Compound & Symmetry & System & Method & Remark & Calculated VBM–CBM gap [eV] & experimental value \\
\hline
GdF3 & P63/m & - & DFT-HSE06 & - & 9.95 & GdF3 (Pnma): band gap 11.0 eV (film) \\
Ba4Au2BiP & Pmmm & - & WC & doubtful: the gap is so narrow that the bands may be crossed or inverted & 0.03 & - \\
Zr2O & P42/mnm & - & HISS & - & 0.00 & - \\
Co3PtAl4 & Im-3m & - & MS-B86bl & - & 0.00 & - \\
Fe3CoPtNi & P4mm & - & DFT-r2SCAN & - & 0.00 & - \\
C24H16S2 & P21 & at 1 GPa & B3LYP & - & 2.86 & - \\
zirconium disulphide & P63mc & (0001) plane strained biaxially by -1% & rev-vdW-DF2 & - & 0.85 & unstrained ZrS2 (phase not stated): band gap 1.68 eV (single crystal, 298 K, indirect, E perpendicular to c, optical transmission) \\
rock-salt SnTe & Fm-3m & +1% uniaxial strain along [111] & M06-2X & - & 2.14 & unstrained SnTe (rock-salt, Fm-3m): band gap 0.3 eV (0 K, direct) \\
C18H19F2FeN6O3S2 & Cc & - & DFT-HSE06 & - & 1.88 & - \\
MnFeRhGe & F-43m & - & HISS & - & 0.00 & - \\
Mg3ZnV2O8 & R-3m & +1.2% uniaxial strain along [0001] & DFT-r2SCAN & - & 0.00 & - \\
Hf3Ti2Se9Te & P3m1 & at 3 gigapascals & DFT-HSE06 & - & 0.00 & - \\